DFT results

* Sr2OsH6 (Fm-3m): r²SCAN net magnetic moment μ 0.00 μB per atom